DFT results

fluorinated monoclinic HfO2(-111) with a surface F density of 18.3 × 10¹⁴ cm⁻², surface Hf atom (bonded to 5 F and O, and to N of the adsorbate; 0.7 Å below the adsorbate-free surface's top heavy atom) beside intact adsorbed ZrCp(NMe2)3, coverage 0.76 × 10¹⁴ cm⁻² / r2SCAN ΔSCF on r2SCAN+rVV10 geometries (remark: its lab check passed, but had no case like this; the surface is metastable, as it has a lower form; partly dissociated, with a bond stretched by over 18%; a bond of the surface opens; less sure for a transition metal in a compound) / initial-state part of BE(Hf 4f7/2) − BE(substrate Hf 4f7/2): 1.28 eV